Within LAK ΔSCF on r2SCAN geometries, a Zn atom (neighbours O at 1.97, 2.01, 2.06 and 2.08 Å; nearest metal Ga at 2.84 Å; 2.54 Å from the defect) at an O vacancy (charge +2; the missing O was bonded to 2 In and 2 Zn; nearest metals In at 2.4 Å, Zn at 2.4 Å, In at 2.4 Å, Zn at 2.5 Å and Zn at 3.2 Å) in InGaZnO4 quenched into the amorphous state at 270 K ps⁻¹ (remark: not checked against measurements; a learned potential made the glass; without the cell's charged background, about 0.2 eV higher per unit of positive charge) is found to have a Zn 2p XPS binding energy shift vs. the mean over Zn atoms in the defect-free film of 0.86 eV.

the [1-10]-axis Σ11 (113) symmetric tilt CSL boundary with nitrogen solute atoms in body-centred cubic molybdenum (GB solute coverage = 1.01 atoms nm⁻²) was studied in DFT-PBEsol (remark: the same calculation in r2SCAN missed its lab check), where its segregation energy at the most stable site, relative to the most stable site in bulk Mo (negative = bound) equals -2.49 eV.

Within DFT-HSE06, F(i) in ZB InAs is found to have a d_min(F–As), q = +1 of 1.89 angstrom and a d_min(F–In), q = -1 of 2.43 angstrom.

Within HISS, the (Sn(Hf) + V(O)) complex in monoclinic HfO2 (O site with Hf coordination number 3 and average bond distance 2.08 Å, supercell moment 1 μB for charge +1, 0 μB for charge 0) (remark: one charge is never the lowest (negative U); such values missed their lab check) is found to have an E_rel (q = +1, from the q = 0 geometry) of 1.50 eV, a dimensionless Huang–Rhys coupling constant S for the defect relaxing in charge state +1 from its charge 0 geometry of 57, a ħΩ (charge +1, +1/0 configuration coordinate) of 23 meV, an E_rel (q = 0, from the q = +1 geometry) of 1.48 eV, a dimensionless Huang–Rhys coupling constant S for the defect relaxing in charge state 0 from its charge +1 geometry of 56 and a ħΩ (charge 0, +1/0 configuration coordinate) of 23 meV.

the reaction Ru(PhEt)(chd)(g) + 11 O2(g) → Ru(s) + C6H6(g) + 8 CO2(g) + 6 H2O(g) (PhEt: ethylbenzene, chd: 1,3-cyclohexadiene) was studied in optB88-vdW//rev-vdW-DF2 (remark: this method missed its lab check, putting depositions too far uphill), where its ZPE-uncorrected reaction energy (electronic energies only) equals -46.02 eV, its Δ_rG at 200 °C, p_i = 1 bar for every gas equals -47.74 eV, its Δ_rG at 300 °C, p_i = 1 bar for every gas equals -48.14 eV and its Δ_rG at 400 °C, p_i = 1 bar for every gas equals -48.55 eV.

Within r2SCAN+rVV10, 1-hexyne adsorbed on amorphous Al2O3 with 7.2 OH per 100 Å² of surface (1.11 nm² supercell) (remark: not checked against measurements; includes a surface proton's move; one patch of a glass that a learned potential made; the slab has a lower form) is found to have an adsorption energy for molecular (undissociated) adsorption, negative if favourable of -0.87 eV.

Within transition-state theory on rev-vdW-DF2//r2SCAN+rVV10, the reaction O-[C4H12NSi]* + Ru(EtCp)2 → O-Ru(EtCp)* + [C4H12NSi]EtCp (Ru(EtCp)2 = bis(ethylcyclopentadienyl)ruthenium) at a full inhibitor layer of bis(dimethylamino)dimethylsilane (bound by SiMe2(NMe2)2 + H* → SiC4H12N* + C2H7N; 2.1 per nm²), less one molecule per cell, on amorphous SiO2 with 4.1 OH per 100 Å² of surface (1.45 nm² supercell, gas pressure 10 Pa) (remark: not checked against measurements; a higher saddle may lie on the way; an unconfirmed saddle; one patch of a glass that a learned potential made; the reference layer relaxed to a lower form; the slab has a lower form; with estimated vibrations) is found to have a log₁₀ of the net reaction rate per surface site (s⁻¹) at 150 °C, side reactions ignored of -40.7, a log₁₀ of the net reaction rate per surface site (s⁻¹) at 250 °C, side reactions ignored of -33.5 and a log₁₀ of the net reaction rate per surface site (s⁻¹) at 350 °C, side reactions ignored of -28.7.

Within harmonic transition-state theory on optB88-vdW//rev-vdW-DF2, the surface reaction HCOOH(ads) → HCOO(ads) + H(ads) on Cp-covered Rh(111) (1.9 Cp nm⁻²) (surface cell area 1.57 nm²) (remark: the same calculation in rev-vdW-DF2 missed its lab check on clean surfaces' barriers; an adsorbed state may be short-lived) is found to have a log10 of the rate constant of the forward reaction in s⁻¹ at 200 °C of 12.3, a log10 of the rate constant of the forward reaction in s⁻¹ at 300 °C of 12.4 and a log10 of the rate constant of the forward reaction in s⁻¹ at 400 °C of 12.5.

Within binary-encounter-Bethe (BEB) theory on Hartree-Fock orbitals with an ωB97M-V threshold, gaseous MoO2Me (name: methyldioxomolybdenum) (remark: not checked against measurements; Hartree-Fock's electronic state may differ from DFT's) is found to have an ionization rate constant K_iz for Maxwellian electrons at T_e = 2 eV of 1.6e-16 m³/s, an ionization rate constant K_iz for Maxwellian electrons at T_e = 3 eV of 1.4e-15 m³/s, an ionization rate constant K_iz for Maxwellian electrons at T_e = 5 eV of 9.9e-15 m³/s and an ionization rate constant K_iz for Maxwellian electrons at T_e = 10 eV of 5.7e-14 m³/s.

Within transition-state theory on r2SCAN+rVV10 (no better than guessing on published processes), the initial uptake of MoCl5 after the inhibitor N,N-dimethylaniline (100 Pa; a full layer wherever it stays) on bare W(110) versus amorphous Si3N4 with 4.3 NH2 and 4.3 NH per nm² (precursor at 10 Pa) (remark: this method missed its lab check on sticking probabilities; first steps on ideal surfaces, not a film's selectivity; one patch of a glass that a learned potential made; the limits are for a further step that takes 1 s or no time; the slab has a lower form; this approach missed its lab check on selectivity; uptake on Si3N4 may be too high; uptake on W(110) may be too high) is found to have a lower bound on log10(r_uptake on W(110) / r_uptake on Si3N4) at 550 °C of -0.7 and an upper limit of the common logarithm of the uptake rate on W(110) divided by that on Si3N4, 550 °C of 0.5.

Within r2SCAN-D4/SMD//B3LYP-D4, F⁻-induced Si–N bond scission in Si(NH2)2(OH)-N(SiH3)2 (a cluster representing silicon nitride) in water (3 additional explicit water molecules, 1 M etchant, associative mechanism) (remark: this method missed its lab check) is found to have a ΔG(separated reactants → reactant complex) at 25 °C of 7.8 kJ/mol, a free energy of the Si–F bond-forming transition state TS1 relative to the isolated reactants at 25 °C of 42.9 kJ/mol, a ΔG of the adduct intermediate with respect to the separate reactants at 25 °C of 27.8 kJ/mol, a Gibbs energy of the Si–N cleavage transition state (TS2) at 25 °C measured from the reactants at infinite separation of 74.4 kJ/mol and a G_rel of the product complex (25 °C, reference: infinitely separated reactants) of -0.2 kJ/mol.

Within r2SCAN with HSE06 band edges + a polaron self-interaction correction, Ag(Al) in ordered In0.25Al0.75P [P-43m, #215] (atomically ordered alloy, each species in equilibrium with its pure elemental phase) (remark: not checked against measurements) is found to have a formation energy with the Fermi level at midgap of 3.12 eV and a thermodynamically stable charge state at E_F = E_VBM + E_g/2 of -1 e.

Within scalar-relativistic r2SCAN, the He + Br system (two neutral atoms in free space) (lowest of the calculated electronic states) is found to have an excitation energy from the lowest to the next electron configuration found at 2 Å of 0.75 eV, an excitation energy from the lowest to the next electron configuration found at 2.2 Å of 0.41 eV, an excitation energy from the lowest to the next electron configuration found at 2.4 Å of 0.22 eV, an excitation energy from the lowest to the next electron configuration found at 2.6 Å of 0.12 eV and an excitation energy from the lowest to the next electron configuration found at 2.8 Å of 0.06 eV.

Within RPBE//r2SCAN+rVV10, the reaction SiMe3(NMe2) → C5H14NSi* + H* (by C-H scission; SiMe3(NMe2) = (dimethylamino)trimethylsilane) on clean CoSi2(111) whose top three atomic planes are Si, Co and Si, in that order (1.10 nm² supercell) (remark: not checked against measurements) is found to have a reaction energy with the products still adsorbed, referenced to the separated reactants of 0.30 eV.

The reaction CH3* + H* → CH4(g) (recombinative desorption) at two bonded surface atoms (Ga-CH3 and N-H) on otherwise bare GaN(10-10) surface under −3.0% biaxial strain (1.24 nm² surface cell) was studied in HSE06-D3(BJ)//r2SCAN+rVV10 (remark: not checked against measurements), where its energy of reaction to the separated products equals 1.83 eV, its reaction energy to the adsorbed products, before desorption equals 1.52 eV and its desorption energy of the gaseous product equals 0.31 eV.

Within r2SCAN+rVV10, polar o-ZrO2 with 6.25% of the cations replaced by Gd and 1.56% of the O sites left vacant as compensation (-2% biaxial strain relative to the polar phase's (111) plane, lowest-energy orientation for this phase, one Zr30Gd2O63 SQS cell) (remark: the best-oriented polar phase is strongly distorted) is found to have a V/N_cation of 33.84 Å3, an average polar distortion amplitude per anion, measured from the fluorite positions of 0.185 angstrom and a mean of the two in-plane normal stresses (positive in tension) of -4.9 GPa.

the reaction SiHN(CH3)2* → SiN(CH3)2* + H* on Si-terminated tetragonal MoSi2(112) was studied in harmonic transition-state theory on rev-vdW-DF2 (remark: this method missed its lab check on barriers; a lower path, on which other bonds change too, may exist; the barrier may be too low, as DFT didn't follow the whole path), where its log10 of the reverse rate constant in s⁻¹ at 300 °C, per site at unit coverages equals 6.5.

An O atom (neighbours Zn at 1.95 Å (which has 4 O), Zn at 1.97 Å (4 O), Zn at 1.99 Å (4 O), Ga at 2.10 Å (4 O); 2.45 Å from the defect) at interstitial H (charge -1; as H on metal; nearest metals Ga at 1.6 Å, Ga at 2.4 Å, Zn at 2.4 Å, Zn at 2.9 Å and In at 3.2 Å) in a-InGaZnO (In:Ga:Zn = 5:1:6) was studied in HSE06 ΔSCF on r2SCAN geometries (remark: not checked against measurements; a learned potential made the glass; usually not the lowest form at this charge; without the cell's charged background, about 0.2 eV higher per unit of positive charge), where its O 1s XPS binding energy shift vs. the mean over O atoms in the defect-free film equals 0.07 eV.

Within HSE06-D3(BJ)//r2SCAN+rVV10, the etch step (*Si)2(*SiF)SiF + F2(g) → (*Si)(*SiF)SiF2 + *SiF (F2 breaking the Si-Si back bond; doped with As; As in place of a subsurface Si, two bonds from the site) on Si(100)-(2×1), with one F on each dimer atom (1.18 nm² cell) (remark: a state is metallic, and so sensitive to the k-mesh; for very heavy doping, and the dopant's effect is uncertain by about 0.1 eV; its electronic state is in doubt; its k-points omit Γ, so the gap may be too wide) is found to have a computed gap between the highest occupied and lowest unoccupied levels of the thin slab, surface states included, after the step and loss of any gaseous product of 0.14 eV, a slab HOMO energy vs. vacuum after reaction, with any gas-phase product removed of -5.41 eV and a position of the slab's lowest empty electronic level after the step and loss of any gaseous product (vacuum level set to zero) of -5.27 eV.

Within PBE0-D3(BJ)//ωB97X-D3(BJ), the gas-phase dissociative electron attachment e⁻ + HfH(iPr)3 → HfH(iPr)2 + iPr⁻ (remark: not checked against measurements) is found to have a 0 K thermochemical threshold energy of 3.49 eV.

An O atom (bonded to 3 Ga at 1.83 to 1.92 Å; 5.8 Å into the β-Ga2O3 from the interface) in a stack of β-phase Ga2O3(-201) with an amorphous SiO2 overlayer was studied in HSE06 ΔSCF (remark: atoms' shifts narrowly missed their lab check; one small model of the interface), where its O 1s XPS chemical shift from the mean line in the interior of the β-Ga2O3 layer equals 0.14 eV.

Within scalar-relativistic r2SCAN, the Ti + Mo system (two neutral atoms in free space) (lowest unrestricted SCF solution located) is found to have an expectation value of S² at a separation of 2 Å of 2.41.

CHCHCHCHCH(ads) on the mixed Ni–Si termination of NiSi(010) (unit cell edges b < a < c) was studied in rev-vdW-DF2 (remark: the surface itself rearranges), where its q_ads (Bader) equals -2.16 e, its work-function difference between the surface with and without the adsorbate, one adsorbate per 1.16 nm² equals -0.59 eV and its ω_max of the adsorbate (harmonic) equals 3059 cm⁻¹.

single Cs adatom on a free-standing pristine 1T-HfSe2 monolayer (at the top of the penetration barrier) was studied in r2SCAN+rVV10, where its d_⊥ from the sheet mid-plane equals 0.22 angstrom, its Q_B(Cs) equals 0.64 e, its shortest Cs–Hf interatomic distance equals 2.85 angstrom, its shortest Cs–Se interatomic distance equals 2.99 angstrom and its sheet distortion energy (E_dist) equals 4.97 eV.